[MACE-MPA-0 (machine-learned potential)] Cu2CdSiS2Se2 (space group C2): volume = 21.4 Å³/atom